Calculated properties

| Formula | Case | Theory | Remark | Association energy for Ba$_\text{Hf}$ (q = 0) + La$_\text{Hf}$ (q = -1) ⇌ (Ba$_\text{Hf}$-La$_\text{Hf}$) (q = -1) (positive = bound) [eV] |
|---|---|---|---|---|
| monoclinic HfO$_{2}$ | (Ba$_\text{Hf}$ + La$_\text{Hf}$) complex | HSE06 | the host may rearrange around Ba_Hf–La_Hf(-1); the host may rearrange around Ba_Hf(0) | 0.25 |